DFT (r2SCAN) run on (110) InNaCs2Cl6 surface (Fm-3m), film thickness 14.8 Å finished: mean NN distance = 2.757 Å, slab thickness d between the centres of the outermost atoms = 14.61 Å, minimum atomic pair distance r_min = 2.434 Å